ZnAlN (P63/mmc) was studied in r²SCAN, where its energy of formation equals -0.76 eV per atom.